{"formula": "Sc2Zr2Ir3", "sg": "R-3m", "xc": "DFT-r2SCAN", "mean Bader basin volume V_Bader of Sc [Å^3]": 11.7, "mean Bader basin volume V_Bader of Zr [Å^3]": 13.3, "mean Bader basin volume V_Bader of Ir [Å^3]": 28.3}